Computed values

Task: estimate the r2SCAN+rVV10 result for Ra2CdAs2 [Cmc21].
Answer: m_e* (DOS) 0.11 m_0, electron effective density of states (Nc) at 300 K 9.6e+17 cm^-3, energy of the next conduction band above the lowest one 1.11 eV, hole mass 0.45 m_0, hole density-of-states effective mass 0.57 m_0 and valence-band effective DOS at 300 K 1.1e+19 cm^-3

Task: estimate the r2SCAN shifted to the HSE06 gap result for TlZnSbF6 [P3].
Answer: energy at which direct absorption first reaches 1 per micrometre 5.64 eV, theoretical onset–gap separation (E_onset − E_gap) 0.31 eV, energy at which direct absorption first reaches 10 per micrometre 5.79 eV, 589 nm absorption coefficient due to k-conserving transitions 0.00 per μm and ideal solar cell efficiency η (thickness L = 0.5 μm, direct absorption) 0.0 %

Task: estimate the r2SCAN+U shifted to the HSE06 gap result for Ra2Cu2VF12 [P-1].
Answer: energy at which direct absorption first reaches 1 per micrometre 3.25 eV, theoretical onset–gap separation (E_onset − E_gap) 0.00 eV, energy at which direct absorption first reaches 10 per micrometre 3.29 eV, 589 nm absorption coefficient due to k-conserving transitions 0.00 per μm and ideal solar cell efficiency η (thickness L = 0.5 μm, direct absorption) 1.4 %

Q: What does HSE06 give for C12H9MnO3S [P2_1/m]?
A: The theoretical smallest direct gap is 2.68 eV and the theoretical band gap in the presence of spin-orbit coupling is 2.68 eV.

Task: estimate the r2SCAN result for La2Pt4ZnGe3 [P-4m2].
Answer: unscreened plasma frequency 3.88 eV, root mean square (RMS) electron velocity on the Fermi surface 4.79 ×10⁵ m/s, interconnect figure of merit ρλ 16.7 ×10⁻¹⁶ Ω m², smallest principal plasma frequency 2.30 eV, maximum Drude plasma frequency 4.47 eV and ρλ along the most favorable axis 12.7 ×10⁻¹⁶ Ω m²

Q: What does r2SCAN give for the 193Ir Mössbauer spectrum of Rh5Ir4 [I4/mmm]?
A: The chemical isomer shift of Ir relative to iridium metal is 0.48 mm/s.

Q: What does r2SCAN+rVV10 give for TaRhTe4 [Pmn21]?
A: The D(E_F) is 0.13 per eV per atom.

Q: What does r2SCAN give for dicesium neptunate [I4/mmm]?
A: The m_e* (DOS) is 6.6 m_0, the electron effective density of states (Nc) at 300 K is 4.3e+20 cm^-3, the gap to the next-higher conduction band in the same spin channel is 0.00 eV, the hole density-of-states effective mass is 41 m_0, the valence-band effective DOS at 300 K is 6.7e+21 cm^-3 and the VB1–VB2 splitting in the spin channel of the VBM is 0.31 eV.